formula; symmetry; system; theory; remark; result
a Ge dangling bond (backed by three Ge) near the interface of GeO2 on Ge(001); -; 1.5 Å into the Ge from interface 2, total charge +1, reaction: Ge-H + H in a bond of the channel → bare Ge + H2; r²SCAN + harmonic transition-state theory; "one path at one site in one model; the reactants have a lower arrangement; only H's modes are counted; no tunnelling; not checked against measurements"; "kinetic isotope effect on the forward rate, hydrogen over deuterium (at 125 °C) 2.0; kinetic isotope effect on the forward rate, hydrogen over deuterium (at 400 °C) 1.7"
single Ru adatom on the hcp Ru (101̄2) surface; -; unreconstructed, termination with the lowest surface energy; r2SCAN meta-GGA; "not checked against measurements; uses lower magnetic states in which it wasn't relaxed"; "Vineyard attempt frequency (across [010]) 1.9 THz; magnitude of the saddle's imaginary frequency (across [010]) 1.8 THz"
[11̄0] asymmetric tilt boundary Σ3(332̄)/(1̄ 1̄ 14) in BCC Ta; -; -; LAK + Landauer transport; the same calculation in r2SCAN missed its lab check; "specific resistance 0.561 fΩ m²; mean electron reflection probability (incident from the (33-2) grain) 47.4 %; mean electron reflection probability (incident from the (-1 -1 14) grain) 49.0 %; Landauer conductance per area 0.8598 ×10¹⁵ S/m²"
isolated As⁰–Tl⁰ atom pair; -; lowest state found, referenced to the free atoms; scalar-relativistic LDA; not checked against measurements; "interaction energy (0.8 Å apart) 582.5 eV; interaction energy (0.9 Å apart) 356.4 eV; interaction energy (1 Å apart) 219.2 eV"
vacuum-separated ZrO₂ (101) slab containing 8 cation planes and constructed from the non-centrosymmetric orthorhombic structure (space group Pca2_1); -; polar c axis, bare surfaces; r²SCAN+rVV10; "not checked against measurements; it may have no barrier to the lower form; only metastable"; "mean bond length in cation layer 7 (counted from the polarization's positive face) 2.115 Å; mean bond length in cation layer 8 (counted from the polarization's positive face) 2.071 Å"
isolated Xe⁰–Lu⁰ atom pair; -; lowest state found, referenced to the free atoms; scalar-relativistic LDA; not checked against measurements; "interaction energy (1.5 Å apart) 44.10 eV; interaction energy (1.6 Å apart) 30.74 eV; interaction energy (1.8 Å apart) 15.12 eV; interaction energy (2 Å apart) 7.462 eV; interaction energy (2.2 Å apart) 3.566 eV; interaction energy (2.4 Å apart) 1.641 eV"
elementary step Mo(cyclo[CCHCHCHCH])(ads) → Mo(ads) + cyclo[CCHCHCHCH](ads) on the Mo(321) surface; -; -; harmonic transition-state theory on RPBE//rev-vdW-DF2; -; "log10 of the forward rate constant in s⁻¹ (200 °C) 10.9; log10 of the forward rate constant in s⁻¹ (300 °C) 11.3; log10 of the forward rate constant in s⁻¹ (400 °C) 11.5; log10 of the backward rate constant in s⁻¹ (300 °C, per site at unit coverages) 8.4"
the gas-phase ion-pair formation e⁻ + SnMeBr → SnBr⁺ + CH3⁻ + e⁻; -; -; B2GP-PLYP-D3(BJ)//ωB97X-D3(BJ); not checked against measurements; thermochemical threshold energy at 0 K 9.39 eV
hydrogenated amorphous SiCN with 39 atomic percent hydrogen (simulated as Si₃₆N₂₂C₂₈H₅₄); -; reaction Si-C + H2S → Si-SH + H-C of one molecule with one Si-C bond, one representative bond, r = 1.85 Å, attacked atom Si (neighbors H ×1, N ×1, C ×2), leaving atom C (neighbors H ×1, Si ×3, angles to the bond 106°/110°/116°); transition-state theory on r²SCAN+rVV10; "not checked against measurements; the glass is a bond-switching model; may be several orders of magnitude too high; rough, as the saddle's unstable mode wasn't resolved; no tunnelling or back reaction"; "log10 of the rate constant in s⁻¹ (once the molecule is beside the bond, 25 °C) -40.3; log10 of the rate per bond in s⁻¹ (in equilibrium with the gas at 1 bar, 25 °C) -45.3"
amorphous SiO₂ with 4.1×10¹⁴ OH/cm²; -; "(cyclopentadienyl)tris(dimethylamido)hafnium adsorbed on a full inhibitor layer of methanesulfonic acid (bound by MeSO3H + OH* → CH3SO3* + H2O; 3.4 per nm²), less one molecule per cell,, 1.45 nm² supercell"; optB88-vdW//r²SCAN+rVV10; "not checked against measurements; one patch of a glass that a learned potential made; the slab has a lower form"; molecular adsorption energy (negative if bound) -1.05 eV
CHNH₂ adsorbate on a Ni/Si-terminated NiSi(010) slab (bulk axes b < a < c); -; -; rev-vdW-DF2; -; "net Bader charge on the adsorbate -1.12 e; work function change on adsorption (one adsorbate per 1.16 nm²) -0.64 eV; highest harmonic wavenumber of the adsorbate 3388 cm-1"
InGaZnO₄; P2/m, #10; gallium-site rhenium (Re_Ga), ordered cation arrangement, most stable geometry at each charge q; HSE06 hybrid DFT; "it may have changed its form; not checked against measurements"; change in formation energy at a hydrostatic volume change of +1.5% (charge +4, Fermi level at the valence band top) -441 meV
c-Si; -; vacancy adjacent to hydrogen at an interstitial site (V_Si–Hᵢ), charge 0, Cs symmetry, local vibrational mode: the 3rd highest of 3, a bend or wag of H across its bond to Si; r2SCAN meta-GGA; -; "share of the mode's kinetic energy (on the defect's H) 0.77; share of the mode's kinetic energy (on a Si 1.49 Å from the defect's H) 0.10; angle of the motion from a ⟨111⟩ direction (for the defect's H) 23 degrees"
an isolated pair of neutral O and Cd atoms; -; lowest electronic state found; scalar-relativistic r²SCAN; -; "highest occupied orbital energy (1.8 Å apart) -5.79 eV; highest occupied orbital energy (2 Å apart) -5.72 eV"
Li₂RhGa; F4̄3m, #216; -; r²SCAN + Boltzmann transport with electron-phonon scattering; this method missed its lab check on Hall coefficients for a constant mean free path; "ordinary weak-field Hall coefficient at 295 K (negative if electron-like) 0.402 ×10⁻¹⁰ m³/C; phonon-limited Hall mobility at 295 K 4.9 cm²/(V s)"
aqueous In(OH)₂(H₂O)-NH₂ + HF reaction (In–N cleavage, InN cluster model); -; plus 3 explicit H2O, etchant conc. 1 M, route beginning with attachment of the incoming group to the metal; PBE0-D3(BJ)/SMD//B3LYP-D4; "this method missed its lab check; includes the metal's uptake of water; the metal may hold too few waters"; "Gibbs energy of the reactant complex relative to the separated reactants (25 °C) -22.3 kJ/mol; Gibbs energy of the first transition state relative to the separated reactants (In-F forms, 25 °C) -3.1 kJ/mol; Gibbs energy of the intermediate relative to the separated reactants (with the bond whole and a new group other than water on the metal, 25 °C) -30.9 kJ/mol; Gibbs energy of the second transition state relative to the separated reactants (In-N breaks, 25 °C) 16.5 kJ/mol; Gibbs energy of the product complex relative to the separated reactants (25 °C) -12.0 kJ/mol"
Y-doped polar orthorhombic Hf₀.₅Zr₀.₅O₂ (Pca2₁) with Y on 18.8% of cation sites and charge-compensating vacancies on 4.69% of O sites; -; zero stress, single Hf₁₃Zr₁₃Y₆O₆₁ SQS, single domain, axis 1 ∥ long axis, axis 3 ∥ P (fluorite reference); DFT (PBEsol); "not checked against measurements; the polar phase is strongly distorted; a more distorted form of the stress-free polar phase is lower"; "piezoelectric constant d31 1.7 pm/V; piezoelectric constant d32 -2.0 pm/V; piezoelectric constant d15 1.8 pm/V; piezoelectric constant d24 11.3 pm/V"
gaseous Si(CF3)4; -; name: tetrakis(trifluoromethyl)silane; r²SCAN-D4//ωB97X-D3(BJ); not checked against measurements; "vertical ionization energy 11.78 eV; anion vertical detachment energy 3.23 eV"
gas-phase dissociative electron attachment e⁻ + FeCp(SiH3)(CO)2 → FeCp(SiH3)(CO)⁻ + CO; -; -; B2GP-PLYP-D3(BJ)//ωB97X-D3(BJ); "not checked against measurements; the double hybrid and the other functionals disagree; spin-contaminated"; thermochemical threshold energy at 0 K 1.89 eV
B- and P-doped silica glass with B:P:Si = 3:2:14 (simulated as Si₂₈B₆P₄O₇₅); -; reaction B-O + HF → B-F + H-O of one molecule with one B-O bond, single representative site, bond length 1.36 Å, bond angle 127° at the leaving O, nearest neighbors 3 O for the attacked B and 1 B and 1 Si for the leaving O; transition-state theory on r²SCAN+rVV10; "not checked against measurements; the glass is a bond-switching model; may be several orders of magnitude too high; the attacked bond doesn't fully break; no tunnelling or back reaction"; "log10 of the rate constant in s⁻¹ (once the molecule is beside the bond, 25 °C) -13.0; log10 of the rate per bond in s⁻¹ (in equilibrium with the gas at 1 bar, 25 °C) -13.0"
amorphous In2O3; -; "In atom (with a share of the trapped electrons; neighbours O at 2.16, 2.19, 2.24, 2.28 and 2.36 Å; nearest metal In at 3.07 Å; 1.8 Å from the defect) at an O vacancy (charge 0; the missing O was bonded to 4 In; nearest metals In at 1.6 Å, In at 1.8 Å, In at 2.4 Å, In at 2.5 Å and In at 3.7 Å)"; r2SCAN meta-GGA; "not checked against measurements; a learned potential made the glass; with the core hole its sign may differ"; "initial-state In 1s binding-energy shift (relative to its element's mean in the defect-free film) 0.29 eV; initial-state In 1s binding-energy shift (relative to the same atom without the defect) 0.49 eV"
gas-phase reaction ReCp(CO)2(PF3) → ReCp(CO)2 + PF3; -; -; ωB97M(2)//PBE0-D3(BJ); not checked against measurements; bond dissociation enthalpy at 298 K 291.9 kJ/mol
amorphous In-Ga-Zn oxide (In:Ga:Zn = 1:4:1); -; "In atom (bonded to 5 O; 2.01 Å from the defect) at an O vacancy (charge 0; the missing O was bonded to 1 In and 2 Ga; nearest metals Ga at 1.6 Å, Ga at 1.7 Å, In at 2.0 Å, Ga at 3.0 Å and Ga at 3.3 Å)"; HSE06 on r²SCAN geometries; "such values missed their lab check, which had only other elements; a learned potential made the glass; the sign means little, as η is near 1"; quadrupole coupling C_Q of ¹¹⁵In -181 MHz
bare (100) face of TiN; -; "reaction Mo(MeCp)(CO)2(NO) → O* + C8H7MoNO2* (Mo(MeCp)(CO)2(NO) = dicarbonyl(methylcyclopentadienyl)(nitrosyl)molybdenum) at a full inhibitor layer of acetic acid (bound by AcOH → C2H3O2* + ½ H2; 5.6 per nm²), supercell area 1.78 nm², p_gas = 10 Pa"; transition-state theory on r²SCAN+rVV10; "not checked against measurements; from a constrained structure, not a true saddle; the final products' energy is unknown; the top may be a constrained point on the way into the layer; with estimated vibrations"; "log10 of the net rate per site in s⁻¹, ignoring competing reactions (150 °C) -40.2; log10 of the net rate per site in s⁻¹, ignoring competing reactions (250 °C) -33.2; log10 of the net rate per site in s⁻¹, ignoring competing reactions (350 °C) -28.4"